Simulation summary

| crystal | symmetry | system | functional | vacuum work function [eV] |
|---|---|---|---|---|
| Sc2GeSe | R-3m | (10-14) surface | r²SCAN+rVV10 | 4.2 |
| tetragonal Mn2ScB2(103) slab | I4/mmm | - | r2SCAN | 3.5 |
| α-Nb2C(001) slab | Pnma | - | r2SCAN | 3.7 |
| orthorhombic Cd5Au2Ba(103) slab | Immm | - | r2SCAN | 3.5 |